the aqueous equilibrium [Ga(H2O)6]³⁺ + C2H4NO2⁻ ⇌ [Ga(C2H4NO2)(H2O)4]²⁺ + 2 H2O, ligand, in any protonation state: glycinate / ωB97M-V/C-PCM//B3LYP-D4 with no outer waters (remark: the same calculation in ωB97M-V/SMD missed its lab check) / binding constant expressed as log10 K at 25 °C: 30.2
reaction [Hg(H2O)6]²⁺ + C3H3N2⁻ ⇌ [Hg(C3H4N2)(OH)(H2O)2]⁺ + 3 H2O in aqueous solution, ligand, in any protonation state: imidazole / PBE0-D3(BJ)/SMD//B3LYP-D4 with 12 explicit outer waters (remark: the same calculation in ωB97M-V/SMD missed its lab check; the method's mean absolute error on like measurements is 2.2 log units) / binding constant expressed as log10 K at 25 °C: 21.9
formation of [MnF5(H2O)]²⁻ from [MnF4(H2O)2]⁻ and F⁻ with loss of H2O in aqueous solution / r2SCAN-D4/SMD//B3LYP-D4 with 12 explicit outer waters (remark: the same calculation in ωB97M-V/SMD missed its lab check; the method's mean absolute error on like measurements is 1.9 log units) / binding constant expressed as log10 K at 25 °C: -0.9
aqueous equilibrium [Cu(NH3)2]⁺ + NH3 ⇌ [Cu(NH3)3]⁺ / LC-ωPBE-D3(BJ)/SMD//B3LYP-D4 with no outer waters (remark: the same calculation in ωB97M-V/SMD missed its lab check; the method's mean absolute error on like measurements is 8.8 log units) / binding constant expressed as log10 K at 25 °C: 0.6
formation of [InBr(H2O)5]²⁺ from [In(H2O)6]³⁺ and Br⁻ in aqueous solution with release of H2O / ωB97M-V/C-PCM//B3LYP-D4 with no outer waters (remark: the same calculation in ωB97M-V/SMD missed its lab check) / binding constant expressed as log10 K at 25 °C: 13.2
aqueous-phase ligand substitution step [Cu(C3H4N2)(H2O)4]²⁺ + C3H4N2 ⇄ [Cu(C3H4N2)2(H2O)3]²⁺ + H2O, ligand, in any protonation state: imidazole / PBE0-D3(BJ)/SMD//B3LYP-D4 with 12 explicit outer waters (remark: the same calculation in ωB97M-V/SMD missed its lab check; the method's mean absolute error on like measurements is 2.2 log units) / binding constant expressed as log10 K at 25 °C: 3.9
reaction [Ca(H2O)9]²⁺ + NH3 ⇌ [Ca(NH3)(H2O)7]²⁺ + 2 H2O in aqueous solution / LC-ωPBE-D3(BJ)/SMD//B3LYP-D4 with no outer waters (remark: the same calculation in ωB97M-V/SMD missed its lab check; the method's mean absolute error on like measurements is 8.8 log units) / binding constant expressed as log10 K at 25 °C: 5.5
[Ga(H2O)6]^3+ + C5H5N <=> [Ga(C5H5N)(H2O)5]^3+ + H2O (aqueous), ligand, in any protonation state: pyridine / ωB97M-V/SMD//B3LYP-D4 with 12 explicit outer waters plus a DLPNO-CCSD(T) correction found without them (remark: the same calculation in ωB97M-V/SMD missed its lab check; the method's mean absolute error on like measurements is 2.3 log units) / binding constant expressed as log10 K at 25 °C: 4.1